r²SCAN gives Sn5Ge7 [P-4m2] a density of states within about 0.4 eV of the Fermi level of 0.075 states/eV per atom.
GGA-PBEsol predicts that Pt substituting for Ir (Pt(Ir)) in IrGe4 [P3_121] (on 1 of 6 sublattice sites) has a density of states within about 0.4 eV of the Fermi level of 0.239 states/eV per atom.
PET-OMat-S (machine-learned potential) gives the neutral N vacancy (V(N)) (next to 6 W) in W3Cr2N5 [P-6m2] (vs. pure elements, 40 atoms/cell) a formation energy of 0.49 eV.
r²SCAN predicts that the La2Pd6Sn (10-10) surface [P-3m1] (slab thickness = 9.9 Å) has a surface energy of 1.26 J/m2.
r²SCAN predicts that Ta15Nb [Cmmm] has a lattice constant a of 6.641 Å, a lattice constant b of 9.312 Å and a lattice constant c of 9.354 Å.
HSE gives Ag substituting for Ge (Ag(Ge)) in WGe2 [I4/mmm] (on 1 of 18 sublattice sites) a substitution energy of 1.94 eV.
DFT-LDA predicts that V4N [Pm-3m] has a density of states within about 0.4 eV of the Fermi level of 1.186 states/eV per atom.
GGA-PBEsol predicts that the neutral Zr vacancy (Vac(Zr)) (site 4 of 4) in Zr4VC2N3 [Imm2] (vs. pure elements, 30 atoms/cell) has a formation energy of 3.87 eV.